First-principles data

We ran r2SCAN on the Σ5 (210)[001] symmetric tilt grain boundary in L1_2-type Al3Sc doped with interstitial boron (solute coverage of 0.89 nm⁻²) and found that its d_min(B-Al) is 2.35 Å, its d_min(B-Sc) is 2.41 Å and its expansion normal to the boundary relative to the clean boundary is 0.10 Å.
When a B interstitial defect (B_i) in tetragonal CuAl2 (copper dialuminide) (#140) (most favorable position, B surrounded by 5 Al and 2 Cu atoms) is calculated with r2SCAN, the shortest B-Al interatomic distance is 2.00 Å, the shortest B-Cu interatomic distance is 2.34 Å and the distance between the B atom and the closest Al site of the perfect lattice is 1.42 Å.